- AlIn3O6 (R3): MACE-MPA-0 (machine-learned potential) elastic constant C44 71.91 GPa, Poisson's ratio (Hill average) 0.301, longitudinal speed of sound in a polycrystal 6.383 km/s, transverse speed of sound in a polycrystal 3.403 km/s, elastic Debye temperature 495.8 K
- strontium hafnium lead oxide Sr₂HfPbO₆ (Fm3̄m, No. 225): r²SCAN elastic constant C44 67.69 GPa, Poisson's ratio (Hill average) 0.276, longitudinal speed of sound in a polycrystal 5.886 km/s, transverse speed of sound in a polycrystal 3.276 km/s, elastic Debye temperature 445.5 K